Within r2SCAN-D4//ωB97X-D3(BJ), the gas-phase dissociative electron attachment e⁻ + SiMe2(NEtMe) → SiMe(NEtMe) + CH3⁻ (remark: not checked against measurements) is found to have a thermochemical threshold at 0 K of 2.25 eV.
Within CCSD(T)//ωB97X-D3(BJ), the gas-phase dissociative ionization e⁻ + SiH2(OH) → SiH(OH) + H⁺ + 2 e⁻ (remark: not checked against measurements) is found to have a thermochemical threshold at 0 K of 15.94 eV.
the gas-phase dissociative ionization e⁻ + TaF3(NH2) → TaF3⁺ + NH2 + 2 e⁻ was studied in B2GP-PLYP-D3(BJ)//ωB97X-D3(BJ) (remark: not checked against measurements), where its thermochemical threshold at 0 K equals 11.91 eV.
Within CCSD(T)//ωB97X-D3(BJ), gas-phase negative ion formation via e⁻ + SBr₂ → SBr⁻ + Br (remark: not checked against measurements) is found to have a thermochemical threshold at 0 K of -0.52 eV.
gas-phase negative ion formation via e⁻ + TeO₂Cl₂ → TeO₂Cl⁻ + Cl was studied in PBE0-D3(BJ)//ωB97X-D3(BJ) (remark: not checked against measurements), where its thermochemical threshold at 0 K equals -2.12 eV.
Within PBE0-D3(BJ)//ωB97X-D3(BJ), dissociative electron ionisation of an isolated S₃ molecule giving neutral S₂, S⁺ and 2 outgoing electrons (parent molecule: trisulfur) (remark: not checked against measurements) is found to have a thermochemical threshold at 0 K of 12.97 eV.
the gas-phase dissociative ionization e⁻ + Si(NH2)(NMe2)3 → Si(NH2)(NMe2)2 + NMe2⁺ + 2 e⁻ was studied in B2GP-PLYP-D3(BJ)//ωB97X-D3(BJ) (remark: not checked against measurements; a ground state's spin is unsure; the ion is taken intact, though it has a lower isomer), where its thermochemical threshold at 0 K equals 13.03 eV.
the gas-phase dissociative electron attachment e⁻ + Cu(acac)2 → Cu(acac)⁻ + acac (acac: acetylacetonato) was studied in PBE0-D3(BJ)//ωB97X-D3(BJ) (remark: not checked against measurements), where its thermochemical threshold at 0 K equals 2.76 eV.
Within PBE0-D3(BJ)//ωB97X-D3(BJ), dissociative electron capture by gaseous HfH₃(SH) to give HfH₂(SH) + H⁻ (remark: not checked against measurements) is found to have a thermochemical threshold at 0 K of 2.63 eV.
the process e⁻ + ScCl₃(CO) → ScCl₃⁻ + CO (DEA, gas phase) was studied in ωB97M-V//ωB97X-D3(BJ) (remark: not checked against measurements), where its thermochemical threshold at 0 K equals -1.29 eV.
Within PBE0-D3(BJ)//ωB97X-D3(BJ), the polar dissociation of an isolated AlH₂I molecule to AlH₂⁺ and I⁻ by electron impact (remark: not checked against measurements) is found to have a thermochemical threshold at 0 K of 7.81 eV.
gas-phase dissociative electron capture by [AlCl₃(thf)] producing Cl⁻ and neutral [AlCl₂(thf)] (thf: tetrahydrofuran) was studied in r2SCAN-D4//ωB97X-D3(BJ) (remark: not checked against measurements), where its thermochemical threshold at 0 K equals 1.71 eV.
Within PBE0-D3(BJ)//ωB97X-D3(BJ), the gas-phase dissociative ionization e⁻ + SiCpF → SiCp⁺ + F + 2 e⁻ (remark: not checked against measurements) is found to have a thermochemical threshold at 0 K of 11.11 eV.
the gas-phase DI channel e⁻ + SiBr₂ → 2e⁻ + SiBr⁺ + Br was studied in B2GP-PLYP-D3(BJ)//ωB97X-D3(BJ) (remark: not checked against measurements), where its thermochemical threshold at 0 K equals 10.88 eV.
Within r2SCAN-D4//ωB97X-D3(BJ), the gas-phase dissociative electron attachment e⁻ + PbBr3 → PbBr2 + Br⁻ (remark: not checked against measurements) is found to have a thermochemical threshold at 0 K of -2.26 eV.
the gas-phase dissociative ionization e⁻ + iPrCp → C5H4⁺ (SMILES [C]1C=CC=C1) + iPr + 2 e⁻ (parent molecule: isopropylcyclopentadienyl radical) was studied in B2GP-PLYP-D3(BJ)//ωB97X-D3(BJ) (remark: not checked against measurements), where its thermochemical threshold at 0 K equals 12.73 eV.